DFT results

hybrid DFT (HSE06) gives the (110) surface of VRhNiZn (space group P4mm) (3.8 Å film) a density of electronic states g(E) within roughly 0.2 eV on either side of the Fermi level of 0.377 states/eV per atom.

DFT-PBEsol predicts that the (100) face of tetragonal PdPb<sub>2</sub> (space group I4/mcm) (slab thickness = 6.9 Å) has a density of electronic states g(E) within roughly 0.2 eV on either side of the Fermi level of 0.340 states/eV per atom.